Simulation summary

1. 4H-silicon carbide in P63mc, hexagonal, fluorine interstitial: r²SCAN distance from the F atom to its nearest neighbour, C (charge +1) 1.47 Å